DFT results

tetragonal ZnPt<sub>3</sub>VNb (No. 139)
functional: SevenNet-0 (machine-learned potential)
bulk elastic modulus: 203 GPa